AlBNP (P3m1, no. 156), biaxial ε∥ = +2%, (0001) plane by PET-OMat-S (machine-learned potential) => E_strained − E_unstrained 11.11 meV per atom, average in-plane normal stress (+ tensile, − compressive) 7.312 GPa
trigonal indium sulphide (P-3m1, no. 164), biaxial ε∥ = +2%, (0001) plane by GW (G0W0@LDA) => computed electronic band gap 1.10 eV; vs observed: In2S3 (γ, P-3m1): optical gap = 1.44 eV (300 K, Sb-doped, absorption)
Cd2SSe (Cm) by Stillinger-Weber (force field) => mean atomic volume 26.2 Å³/atom
GeSSe, nanosheet by PBE (remark: without LO-TO splitting) => ω_max(Γ) 364 cm^-1
Si5C4Ge (Imm2, no. 44), ε_biax = -2.25% in the (001) plane, all other strains zero by r2SCAN (remark: doubtful) => E_strained − E_unstrained 17.13 meV per atom
InScO3 (R32, no. 155) by HSEsol => computed smallest valence-to-conduction band gap at the same k-point 4.665 eV
B2NP (R3m, no. 160), biaxial ε∥ = -2.4%, (0001) plane by GFN1-xTB (tight binding) (remark: without LO-TO splitting) => ω_max(Γ) 978 cm^-1
MgZnO2 (Pmmn, no. 59), biaxial ε∥ = -1%, (010) plane by PBEsol => mean atomic volume 9.4 Å³/atom
LiInSn (P63/mmc) by PBEsol => formation energy -0.20 eV/atom
HfSSe (P3m1, no. 156), biaxial ε∥ = +0.5%, (0001) plane by GW (G0W0@PBE) => computed electronic band gap 1.36 eV
Hf2NbTiO8 (P-42m, no. 111), biaxial ε∥ = -1.5%, (001) plane by PBEsol => computed electronic band gap 0.00 eV
Li2ZnNb2O7 (I4/mmm) by MACE-MPA-0 (machine-learned potential) => formation energy -2.22 eV/atom